sX-LDA gives a neutral Se-on-S antisite defect (SeS) (site 2 of 5) in HgZn6S5Se2 (R3m, No. 160) (calculated in a cell of 42 atoms) a theoretical largest Eg near the Fermi energy of 0.958 eV and a theoretical HOMO-LUMO gap of 0.958 eV.

HSE06 gives a neutral S interstitial (S_i) in MgS (Pmmn, No. 59) (calculated in a cell of 72 atoms) a theoretical largest Eg near the Fermi energy of 3.674 eV and a theoretical HOMO-LUMO gap of 3.674 eV.

HSE06 gives Sb incorporated on the Sn sublattice (SbSn) in In2SnTeO8 (Cmmm, No. 65) (substituted fraction x = 1/4) a theoretical largest Eg near the Fermi energy of 1.941 eV and a theoretical HOMO-LUMO gap of 0.000 eV.

HSE06 gives a neutral H interstitial in RbMgIrCl6 (P312) (27-atom cell) a theoretical largest Eg near the Fermi energy of 1.821 eV, a theoretical HOMO-LUMO gap of 1.599 eV, a net μ_spin per cell of 1 μ_B and a maximum site-projected spin moment of 0.669 μ_B.